Simulation summary

1. wurtzite ZnO, Na-N pair (NaZn–NO), charge -1, spin 1/2, about C3v symmetry, nucleus: Zn with 1 N at 1.93 Å and 3 O at 1.98 to 2.01 Å, 1.93 Å from the atom with the most spin, mean of 3 alike: r2SCAN on HSE06 geometries (remark: the isotropic part lacks core polarization) isotropic hyperfine coupling constant of ⁶⁷Zn -30.4 MHz, axial hyperfine parameter b(⁶⁷Zn) (where A∥ = a + 2b) -2.59 MHz